Simulation summary

r2SCAN gives Cu at the Σ3 (111)[1-10] symmetric tilt grain boundary in bcc Ta (substituting for Ta 1.4 Å from the boundary plane, one solute atom per 0.76 nm²) (remark: this method missed its lab check) a segregation energy ΔE_seg from a bulk Ta substitutional site (negative if bound) of -0.73 eV.